NaScCdH6 (space group No. 174); BLYP; conduction-band effective mass 0.59 m_e